DFT results

When gaseous B(CF3)⁺ (doublet, cation of: (trifluoromethyl)boron) is calculated with ωB97X-D3(BJ), the B partial atomic charge (Hirshfeld) is 0.70 e, the Hirshfeld charge q(CF₃) is 0.30 e, the spin population (Hirshfeld) of the boron atom is 0.73 and the Hirshfeld spin population on the CF3 ligand is 0.27.
When atomic S adsorbed on Ru(0001), with a quarter layer of O in hcp hollows (2×2) (coverage 0.99 per nm²) is calculated with rev-vdW-DF2, the shortest bond length between an S atom of the adsorbate and an Ru atom of the surface is 2.32 Å.
When an O atom (bonded to 2 In and 2 Zn; 2.55 Å from the defect) at an O vacancy holding one H (charge +1; as H on metal; the missing O was bonded to 2 In and 1 Ga; nearest metals Ga at 1.7 Å, In at 2.0 Å, In at 2.4 Å, Ga at 3.3 Å and Zn at 3.8 Å) in low-density a-InGaZnO₄ model with ρ = 4.75 g·cm⁻³ is calculated with HSE06 on r2SCAN geometries (remark: such values missed their lab check; a learned potential made the glass), the ¹⁷O QCC (C_Q) is 3.93 MHz.
When P on Si's site next to S on O's site in α-quartz SiO2 (space group P3221) (charge -1, C1 symmetry, local vibrational mode: the highest of 2 found about its light atoms, mostly of atoms other than the defect's P, in a phonon gap) is calculated with PBEsol at r2SCAN's lattice (remark: its lab check passed, but had no case like this; further local modes may be missing), the harmonic vibrational frequency is 949 cm^-1.
We ran r2SCAN+rVV10 on polar Pca2₁ HfO₂ with cation-site Al and anion-site F fractions of 6.25% and 3.12% respectively (stress-free, one quasi-random Hf30Al2O62F2 cell, uniform polarization reversal with oxygen crossing the cation planes, through Pbcm) and found that its average anion displacement during polarization switching, measured against the cations is 0.752 Å and its effective charge of an anion over its travel is -1.97 e.
We ran PBEsol + Boltzmann transport with a constant mean free path on KSn₂ (space group P6₃/mmc) (r2SCAN structure) (remark: not checked against measurements) and found that its three-axis average of the transverse orbital MR at a field-mean free path product of 100 T nm is 2.2 %, its three-axis average of the transverse orbital MR at a field-mean free path product of 1000 T nm is 51 %, its three-axis-averaged longitudinal orbital magnetoresistance at Bλ = 100 T·nm is 0.94 % and its three-axis-averaged longitudinal orbital magnetoresistance at Bλ = 1000 T·nm is 17 %.
We ran LAK on r2SCAN geometries on a Zn atom (bonded to 3 O; to 4 O without the defect; 1.76 Å from the defect) at an O vacancy (charge 0; the missing O was bonded to 1 In, 2 Ga and 1 Zn; nearest metals Ga at 1.7 Å, Ga at 1.7 Å, Zn at 1.8 Å, In at 2.7 Å and Ga at 3.2 Å) in amorphous phase of In-Ga-Zn-O with 1:3:6 cation stoichiometry (remark: such values missed their lab check; a learned potential made the glass) and found that its ⁶⁷Zn NQCC (C_Q) is 22.9 MHz.
We ran r2SCAN ΔSCF on the (Ge_{Si}–Se_{Si}) defect complex in diamond cubic Si (space group Fd3̄m) (charge +2, atom: Ge with 3 Si at 2.39 Å and 1 Se at 2.62 Å, part of the defect) (remark: such values missed their lab check; one k-point can split like atoms by about 0.3 eV; less sure, as charge may have moved towards the hole) and found that its Ge 2p BE shift referenced to the germanium-on-silicon defect with charge 0 is 1.30 eV and its final-state relaxation contribution to the Ge 2p BE shift (reference: Ge on the Si sublattice at charge 0) is -0.04 eV.
We ran HSE06 on an Auᵢ center in zinc-blende GeSi (space group F4̄3m) (remark: a lower state may be missing; a less sure level; this method missed its lab check on levels) and found that its zero-phonon line energy E_ZPL for capture of a hole by the defect with charge 0 is 0.76 eV.
When an In atom (neighbours O at 2.07, 2.12, 2.14, 2.19 and 2.24 Å; nearest metal Zn at 3.04 Å; 3.31 Å from the defect) at interstitial H (charge 0; as H on metal; nearest metals Zn at 1.7 Å, Zn at 1.8 Å, Zn at 2.5 Å, Zn at 3.1 Å and In at 3.3 Å) in amorphous indium zinc oxide with an atomic In:Zn ratio of 1:2 is calculated with HSE06 on r2SCAN geometries (remark: a learned potential made the glass; the structure isn't a minimum in HSE06; this form is never the stable one in HSE06), the s-channel spin population in the atom's projector augmented-wave sphere is -0.003 electrons, the spin-up minus spin-down p occupancy of the atom's PAW sphere is -0.002 electrons and the spin-up minus spin-down d occupation in the atom's PAW sphere is 0.000 electrons.
When V substituting for Co at the basal ⟨a⟩ edge dislocation in Co (space group P6₃/mmc) (Burgers vector 1/3⟨11-20⟩, line along ⟨1-100⟩, glide plane (0001), one defect per 8.7 Å of line) is calculated with r2SCAN on RPBE geometries (remark: this method missed its lab check in other metals; this method wrongly puts fcc cobalt below hcp), the defect–dislocation interaction energy, with attraction counted as positive is 0.05 eV.
We ran r2SCAN+rVV10 on rescaled rev-vdW-DF2 geometries on oxygen interstitial in the subsurface region of PtSi(011) (Si-terminated) (axes b < a < c, the most weakly bound atom of an adsorbed layer of 10.1 O atoms/nm² (8 per cell), with the others left on the surface, most stable site up to 2.37 Å deep) (remark: the same calculation in rev-vdW-DF2 missed its lab check on pure metals; a host atom moved far off its site; metastable, as a structure with a displaced host atom lies over 1 eV lower; reference state: metastable, as a structure with a displaced host atom lies over 1 eV lower) and found that its energy relative to the O adatom is -0.41 eV.
We ran collision-limit rate theory on CCSD(T)//ωB97X-D3(BJ) on the gas-phase formation of Cu(OOH) and HCl from CuCl and H₂O₂ by protonolysis (remark: the same calculation in ωB97M-V missed its lab check on rates; no saddle was found, and the real rate may be far lower) and found that its common logarithm of an upper bound on the second-order rate coefficient in cm³ molecule⁻¹ s⁻¹ at 100 °C in the infinite-pressure limit is -24.8, its common logarithm of an upper bound on the second-order rate coefficient in cm³ molecule⁻¹ s⁻¹ at 200 °C in the infinite-pressure limit is -21.4, its common logarithm of an upper bound on the second-order rate coefficient in cm³ molecule⁻¹ s⁻¹ at 300 °C in the infinite-pressure limit is -19.2 and its common logarithm of an upper bound on the second-order rate coefficient in cm³ molecule⁻¹ s⁻¹ at 400 °C in the infinite-pressure limit is -17.6.
We ran PBEsol ΔSCF on r2SCAN+rVV10 geometries on a surface O atom (bonded to 2 Al; 3.7 Å below the adsorbate-free surface's top heavy atom) beside reacted HF (split into F (on Al) and H (on O)) on bare, unpassivated amorphous Al₂O₃ (coverage 0.90 per nm²) (remark: its lab check passed, but had no case like this; one small patch, and a learned potential made the glass; other products may be lower) and found that its O 1s XPS peak position on a binding-energy scale zeroed at the adsorbate-free surface's vacuum level and calibrated with one measured line is 535.64 eV and its O 1s binding energy shift relative to the substrate peak is -1.25 eV.
We ran LAK + Boltzmann transport with a constant mean free path on CaIrIn₄ (space group Pmma) (r2SCAN structure, axes b < c < a) (remark: the same calculation in r2SCAN missed its lab check) and found that its low-field ordinary Hall constant at 295 K for a field applied along the a direction (positive if hole-like) is 8.03 ×10⁻¹⁰ m³/C, its initial slope dρ_H/dB of the ordinary Hall resistivity for B ∥ b at 295 K (negative if electron-like) is 1.85 ×10⁻¹⁰ m³/C, its initial slope dρ_H/dB of the ordinary Hall resistivity at 295 K for B ∥ c (negative if electron-like) is 9.89 ×10⁻¹⁰ m³/C and its direction-averaged ordinary low-field Hall coefficient RH at 295 K (negative for electrons) is 6.59 ×10⁻¹⁰ m³/C.
When an O atom (bonded to 1 In, 1 Ga and 1 Zn; 3.79 Å from the defect) at interstitial H (charge +1; as a hydroxyl; nearest metals In at 2.5 Å, In at 2.6 Å, Zn at 2.7 Å, In at 2.8 Å and Zn at 2.8 Å) in amorphous phase of In-Ga-Zn-O with 1:1:2 cation stoichiometry is calculated with r2SCAN (remark: such values missed their lab check; a learned potential made the glass), the ¹⁷O QCC (C_Q) is 5.21 MHz and the ηQ is 0.58.
We ran r2SCAN on P21/c ZrO₂ co-doped with 3.12% Al and 3.12% Sc on the cation sublattice, charge-compensated by vacancies on 1.56% of O sites (stress-free, one quasi-random Zr30AlScO63 cell) (remark: not checked against measurements) and found that its average ion-clamped dielectric constant ε∞ is 4.78.
We ran PBE0-D3(BJ)//ωB97X-D3(BJ) on the gas-phase dissociation iPrNH2 → CH3CHNH2 + CH3 (parent molecule: isopropylamine) (remark: not checked against measurements) and found that its D_0 is 3.33 eV.
We ran DD-r2SCAN + one-dimensional multiphonon theory with HSE06 coupling on a Nᵢ center in β-Si₃N₄ (space group P6₃/m) (net spin 1 μB at charge -2 and 0 μB at charge -3, in a metastable form at charge -2) (remark: one charge is never the lowest (negative U); an unsure charge correction; from an extrapolated curve; other routes probably dominate; such values missed their lab check badly, and real capture can be far faster) and found that its direct multiphonon hole capture cross-section at 300 K, charge state -3 is 1.5e-19 cm².
When one W atom on free-standing monolayer 1H-MoS2 with Re in place of one Mo is calculated with rev-vdW-DF2 on r2SCAN+rVV10 geometries (remark: the same calculation in r2SCAN+rVV10 missed its lab check; a lower state that displaces an atom of the sheet isn't counted), the binding energy at the global-minimum site with respect to the free atom, positive if bound is 5.09 eV and the most favourable site energy, adatom on the perfect sheet taken as zero is -2.96 eV.
We ran LAK ΔSCF on r2SCAN geometries on a Zn atom (neighbours O at 1.91, 1.98, 2.02 and 2.04 Å; nearest metal Zn at 2.99 Å; 3.75 Å from the defect) at interstitial H (charge +1; as a hydroxyl; nearest metals Zn at 2.4 Å, In at 2.5 Å, In at 2.8 Å, In at 3.0 Å and In at 3.1 Å) in amorphous phase of In-Ga-Zn-O with 5:1:3 cation stoichiometry (remark: not checked against measurements; a learned potential made the glass; without the cell's charged background, about 0.2 eV higher per unit of positive charge) and found that its ΔEB(Zn 2p) with respect to the pristine-film Zn average is 0.20 eV.
When a Co_{Hf} center in HfZrO₄ (space group Pc) (net spin 3 μB at charge -2 and 2 μB at charge -3) is calculated with DD-r2SCAN (remark: the host also self-traps holes; such values missed their lab check), the Eem^vert (h⁺ capture, initial q = -3) is 4.68 eV.
When Al on Mo's site at the ⟨100⟩ edge dislocation in Mo (space group Im-3m) (Burgers vector ⟨100⟩, line along ⟨011⟩, glide plane (011), one defect per 8.9 Å of line) is calculated with PBEsol, the shortest interatomic distance to Al at the core is 2.54 Å, the Loewdin partial charge of the aluminum atom at the dislocation core is -0.63 e, the core-centre distance of the minimum-energy site is 1.6 Å and the excess Voronoi volume of its most stable site in the clean dislocation core is -6.2 %.
When an O atom (neighbours Ga at 1.94 Å (which has 6 O), Ga at 1.97 Å (5 O), In at 2.06 Å (5 O); 2.81 Å from the defect) at an O vacancy (charge 0; the missing O was bonded to 2 In and 1 Ga; nearest metals In at 2.2 Å, In at 2.3 Å, Ga at 2.9 Å, In at 3.0 Å and Zn at 3.4 Å) in amorphous phase of In-Ga-Zn-O with 2:3:1 cation stoichiometry is calculated with LAK ΔSCF on r2SCAN geometries (remark: not checked against measurements; a learned potential made the glass; it may ionize in a larger cell), the ΔEB(O 1s) with respect to the pristine-film O average is -0.61 eV.